Simulation summary

Within DFT (r2SCAN), cubic Ni4ScSn in F-43m is found to have an interband ε2 (0.5 eV) of 86, an interband ε2 (0.75 eV) of 49, an interband ε2 (1 eV) of 36, an interband ε2 (1.25 eV) of 35, an interband ε2 (1.5 eV) of 16 and an interband ε2 (2 eV) of 23.
Within DFT (r2SCAN), tetragonal Al3Fe4Mn in P4/mmm is found to have a states at the Fermi level per eV per atom of its element (Mn 3d) of 0.60, a states at the Fermi level per eV per atom of its element (Fe 3d) of 0.56 and a states at the Fermi level per eV per atom of its element (Al 3p) of 0.11.
Dy2Ni2Al in Immm was studied in DFT (r2SCAN), where its bulk modulus equals 98 GPa.
monoclinic Br8Fe2LiTl in C2/m was studied in r2SCAN+U+rVV10, where its energy of formation equals -0.9 eV per atom.
Within hybrid DFT (HSE06), rhabdophane-type CeO4P is found to have a calculated least direct gap of 4.74 eV.
tetragonal Na2P2Rh in P4/mbm was studied in DFT (r2SCAN), where its nearest neighbours (P–P) equals 2.22 Å, its nearest neighbours (Rh–P) equals 2.35 Å and its nearest neighbours (Na–P) equals 2.86 Å.
orthorhombic Ni3Pt2Rh3 in Pmmm was studied in DFT (r2SCAN), where its sizes of spin moments (with spin-orbit coupling, Ni) equals 0.95 μB, its sizes of spin moments (with spin-orbit coupling, Rh) equals 0.77 μB, its sizes of spin moments (with spin-orbit coupling, Pt) equals 0.36 μB and its net spin moment (with spin-orbit coupling) equals 5.55 μB per formula unit.
Within DFT (r2SCAN), orthorhombic Mn3NRu in Pmmm is found to have a mean Bader charge (Mn) of 0.79 e, a mean Bader charge (Ru) of -0.77 e and a mean Bader charge (N) of -1.58 e.
Within DFT (r2SCAN), tetragonal Ag2PdPt5 in I4/mmm is found to have a log moment slope with log volume of 4.65 and a hydrostatic bulk modulus of 200 GPa.
ZrPd in Pmma was studied in DFT (r2SCAN), where its electrons per atom (filled shells, Zr 4d) equals 3.0, its band centre from the Fermi level (filled shells, Zr 4d) equals -2.18 eV, its electrons per atom (filled shells, Pd 4d) equals 9.2 and its band centre from the Fermi level (filled shells, Pd 4d) equals -3.76 eV.
W7Mo5 in C2/m was studied in DFT (r2SCAN), where its states at Fermi level with spin-orbit coupling equals 0.40 per eV per atom.
Within DFT (r2SCAN), orthorhombic B20Mo11Nb4 in Immm is found to have a resistivity times mean free path along worst axis of 16.4 ×10⁻¹⁶ Ω m².
monoclinic C7H5O2Cl in P2_1 was studied in r2SCAN+rVV10, where its bulk over shear modulus equals 2.59, its longitudinal sound speed equals 3.54 km/s, its transverse sound speed equals 1.79 km/s, its mean sound speed equals 2.00 km/s, its Debye temperature equals 274 K and its minimum lattice thermal conductivity equals 0.84 W/(m K).
monoclinic Ag3LiO6Ru2 in C2/m was studied in DFT (r2SCAN), where its mean spins with what they induce (Ru) equals 1.99 μB.
Within DFT (r2SCAN), orthorhombic In5Pd6Y in Cmmm is found to have a volume of 18 Å³ per atom.
Within DFT (r2SCAN), cubic Ir4Sr3Zn4 in I-43m is found to have a volume of 21 Å³ per atom.